Calculated properties

Task: estimate the ωB97M-V//PBE0-D3(BJ) result for the gas-phase reaction Zr(SiMe3)Cl3 → ZrCl3 + SiMe3 (remark: not checked against measurements).
Answer: bond-breaking enthalpy at 298 K 233.2 kJ mol⁻¹, G(products) − G(reactants) at 298 K and 1 bar 181 kJ mol⁻¹, G(products) − G(reactants) at 500 K and 1 bar 144 kJ mol⁻¹ and G(products) − G(reactants) at 700 K and 1 bar 106 kJ mol⁻¹

Q: What does r²SCAN on HSE06 geometries give for silicon on the carbon site (SiC) in 4H-SiC (4H polytype, charge +1, spin 1/2, on the quasi-cubic site of C, about C1 symmetry, nucleus: C with 4 Si at 1.85 to 1.90 Å, 3.18 Å from the atom with the most spin)?
A: The Voronoi spin population of the atom is 0.032 electrons.

Q: What does r2SCAN give for an extra Li atom in fluorosilicate glass (SiOF) with 7% F (charge q = +1, EF − E_VBM = Eg/2, mean of the per-cell minimum-energy sites) (remark: not checked against measurements; the glass is a bond-switching model)?
A: The insertion energy relative to bulk Li is -1.92 eV and the solution energy relative to a free Li atom is -3.50 eV.

Q: What does PBE0-D3(BJ)/SMD//B3LYP-D4 with no outer waters give for the aqueous conversion of [Cu(HO2)(H2O)4]⁺ (square pyramidal, doublet, ligand bound by 1 O, protonated at O) to [Cu(HO2)(H2O)5]⁺ (octahedral, doublet, ligand bound by 1 O, protonated at O) (balanced by liquid water; ligand, in any protonation state: peroxide) (remark: not checked against measurements)?
A: The standard-state Gibbs free energy change (25 °C) is 9.0 kJ mol⁻¹.